Computed values

r2SCAN gives intermetallic Fe3Co2 (I4/mmm) a ΔHf of -0.2 eV per atom. HSE06+D3 gives CdSbS2Cl (Pnma) a ΔHf of -0.7 eV per atom. r2SCAN predicts that zirconium tin nitride (Zr3SnN) (Pm-3m) has a ΔHf of -0.9 eV per atom. r²SCAN+rVV10 gives 4H-NbSe2 (P-6m2) a ΔHf of -1.0 eV per atom. HSE06 predicts that Ge2Te3 (C2/c) has a ΔHf of -0.1 eV per atom. r²SCAN+rVV10 gives K3SbO4 (P2/c) a ΔHf of -1.8 eV per atom. r²SCAN+rVV10 gives titanium tin oxide (Ti3SnO8) (Immm) a ΔHf of -3.0 eV per atom. r2SCAN predicts that MgCr2V2Se8 (Imm2) has a ΔHf of -0.9 eV per atom. rev-vdW-DF2 gives LiSrN (P42/mmc) a ΔHf of -0.6 eV per atom. r²SCAN+rVV10 gives silver mercury tin selenide (Ag4Hg3Sn2Se9) (P1) a ΔHf of -0.2 eV per atom. r2SCAN predicts that alpha-quartz-type GaAsO4 (P3121) has a ΔHf of -1.6 eV per atom. Experimentally, it has a formation enthalpy of -240.6 kcal/mol, or -1.739 eV/atom (298 K). r2SCAN predicts that cubic SrSnO3 (Pm-3m) has a ΔHf of -2.4 eV per atom.